Simulation summary

With DFT (PBEsol), we obtain for AlN (wurtzite), Zr content 12.5% of cation sites, compensating cation vacancies 4.17% of cation sites (unstressed, disorder represented by a single Al40Zr6N48 quasirandom cell) (remark: the same calculation in r2SCAN+rVV10 missed its lab check) a high-frequency dielectric constant perpendicular to the c axis of 5.11 and an εzz^∞ (z ∥ c) of 5.35.
With transition-state theory with Eckart tunneling on ωB97M-V//ωB97X-D3(BJ), we obtain for the gas-phase reaction HfCp2Cl2 + SiH(NH2)3 → HfHCp2Cl + SiCl(NH2)3 (second reactant: a molecular model of a hydride on nitride; surface modeled: silicon nitride) (remark: not checked against measurements) a log10 rate constant (cm3 molecule-1 s-1, 100 °C, high-P limit) of -27.8, a log10 rate constant (cm3 molecule-1 s-1, 200 °C, high-P limit) of -25.4, a log10 rate constant (cm3 molecule-1 s-1, 300 °C, high-P limit) of -23.8 and a log10 rate constant (cm3 molecule-1 s-1, 400 °C, high-P limit) of -22.6.